First-principles data

the gas-phase dissociative electron attachment e⁻ + SiH3(NMe2) → SiH3 + NMe2⁻
functional: r2SCAN-D4//ωB97X-D3(BJ)
remark: not checked against measurements
thermochemical threshold energy at 0 K: 3.04 eV

gas-phase dissociative ionization e⁻ + MoO(acac)2 → MoO(acac) + acac⁺ (rearranged) + 2 e⁻, acac: acetylacetonato
functional: B2GP-PLYP-D3(BJ)//ωB97X-D3(BJ)
remark: not checked against measurements; a ground state's spin is unsure
thermochemical threshold energy at 0 K: 12.83 eV

the gas-phase dissociative electron attachment e⁻ + GaH2Cl → GaH2 + Cl⁻
functional: ωB97M-V//ωB97X-D3(BJ)
remark: not checked against measurements
thermochemical threshold energy at 0 K: 0.97 eV

CI3 + I⁻ channel of DEA to gaseous CI4
functional: CCSD(T)//ωB97X-D3(BJ)
remark: not checked against measurements
thermochemical threshold energy at 0 K: -1.39 eV

electron-impact ion-pair formation from gas-phase NiF3 giving NiF2⁺ and F⁻
functional: r2SCAN-D4//ωB97X-D3(BJ)
remark: not checked against measurements
thermochemical threshold energy at 0 K: 10.89 eV

the gas-phase ion-pair formation e⁻ + thd → (CH3)3CCCHC(O)C(CH3)3⁺ + O⁻ + e⁻, parent molecule: the neutral radical of the 2,2,6,6-tetramethyl-3,5-heptanedionato ligand
functional: PBE0-D3(BJ)//ωB97X-D3(BJ)
remark: not checked against measurements
thermochemical threshold energy at 0 K: 10.85 eV

CoI(CO)⁺ + CO + 2e⁻ channel in electron ionization of gas-phase CoI(CO)2
functional: CCSD(T)//ωB97X-D3(BJ)
remark: not checked against measurements; a large triples correction; a ground state's spin is unsure
thermochemical threshold energy at 0 K: 9.58 eV

Ir(NO)⁺ + CO + 2e⁻ channel in electron ionization of gas-phase Ir(CO)(NO)
functional: PBE0-D3(BJ)//ωB97X-D3(BJ)
remark: not checked against measurements; includes a large, rough spin-orbit shift
thermochemical threshold energy at 0 K: 10.90 eV

gas-phase DEA channel GeCl2(NH2) + e⁻ → GeCl2 + NH2⁻
functional: ωB97M-V//ωB97X-D3(BJ)
remark: not checked against measurements
thermochemical threshold energy at 0 K: 0.90 eV

gas-phase DEA channel SnH3(SiH3) + e⁻ → SnH3 + SiH3⁻
functional: r2SCAN-D4//ωB97X-D3(BJ)
remark: not checked against measurements
thermochemical threshold energy at 0 K: 1.37 eV

CO⁺ + RhH(CO)2 + 2e⁻ fragmentation channel of gas-phase RhH(CO)3 under electron impact
functional: PBE0-D3(BJ)//ωB97X-D3(BJ)
remark: not checked against measurements
thermochemical threshold energy at 0 K: 15.56 eV

N2⁺ + Ru(CO)3 + 2e⁻ fragmentation channel of gas-phase Ru(CO)3(N2) under electron impact
functional: ωB97M-V//ωB97X-D3(BJ)
remark: not checked against measurements
thermochemical threshold energy at 0 K: 16.75 eV

the gas-phase dissociative ionization e⁻ + InClI2 → InI2⁺ + Cl + 2 e⁻
functional: PBE0-D3(BJ)//ωB97X-D3(BJ)
remark: not checked against measurements
thermochemical threshold energy at 0 K: 10.94 eV

gas-phase dipolar dissociation e⁻ + GaH2(AsH3) → GaH2⁻ + AsH3⁺ + e⁻
functional: ωB97M-V//ωB97X-D3(BJ)
remark: not checked against measurements
thermochemical threshold energy at 0 K: 8.82 eV

gas-phase dissociative ionization e⁻ + Mo(iPrCp)H → MoH⁺ + iPrCp + 2 e⁻
functional: B2GP-PLYP-D3(BJ)//ωB97X-D3(BJ)
remark: not checked against measurements; a ground state's spin is unsure
thermochemical threshold energy at 0 K: 10.93 eV

the gas-phase dissociative electron attachment e⁻ + CF3CHFCF3 → CF3CHCF3⁻ + F, parent molecule: 1,1,1,2,3,3,3-heptafluoropropane
functional: ωB97M-V//ωB97X-D3(BJ)
remark: not checked against measurements
thermochemical threshold energy at 0 K: 2.02 eV

the gas-phase dissociative ionization e⁻ + ZnO → Zn + O⁺ + 2 e⁻
functional: B2GP-PLYP-D3(BJ)//ωB97X-D3(BJ)
remark: not checked against measurements; the neutral has a lower form
thermochemical threshold energy at 0 K: 14.71 eV

gas-phase ion-pair formation e⁻ + AlMe2(PH3) → AlMe(PH3)⁺ + CH3⁻ + e⁻
functional: ωB97M-V//ωB97X-D3(BJ)
remark: not checked against measurements
thermochemical threshold energy at 0 K: 8.69 eV

gas-phase dissociative ionization e⁻ + GeCl4(NHMe2) → GeCl4 + HNMe2⁺ + 2 e⁻
functional: r2SCAN-D4//ωB97X-D3(BJ)
remark: not checked against measurements
thermochemical threshold energy at 0 K: 8.29 eV

gas-phase dissociative ionization e⁻ + CrMe → Cr + CH3⁺ + 2 e⁻
functional: r2SCAN-D4//ωB97X-D3(BJ)
remark: not checked against measurements
thermochemical threshold energy at 0 K: 11.98 eV

electron-impact ion-pair formation from gas-phase RuHF giving RuH⁺ and F⁻
functional: ωB97M-V//ωB97X-D3(BJ)
remark: not checked against measurements; a ground state's spin is unsure
thermochemical threshold energy at 0 K: 9.26 eV

electron-impact ion-pair formation from gas-phase SiF3(NiPr2) giving SiF2(NiPr2)⁺ and F⁻
functional: r2SCAN-D4//ωB97X-D3(BJ)
remark: not checked against measurements
thermochemical threshold energy at 0 K: 10.34 eV

the gas-phase dissociative electron attachment e⁻ + Mo(CO)(CNMe) → Mo(CNMe)⁻ + CO, CNMe: methyl isocyanide
functional: B2GP-PLYP-D3(BJ)//ωB97X-D3(BJ)
remark: not checked against measurements; a ground state's spin is unsure
thermochemical threshold energy at 0 K: 1.22 eV

the gas-phase ion-pair formation e⁻ + GeH2(NHMe2) → GeH(NHMe2)⁺ + H⁻ + e⁻
functional: CCSD(T)//ωB97X-D3(BJ)
remark: not checked against measurements
thermochemical threshold energy at 0 K: 8.39 eV